DFT results

At the MACE-MPA-0 (machine-learned potential) level, the (11-20) surface of CsICl2 [R-3m] (9.0 Å film) shows a surface energy of 0.06 J/m^2. At the PBEsol level, SnZrSiGeO₈ [#47] shows a formation enthalpy of -2.29 eV/atom.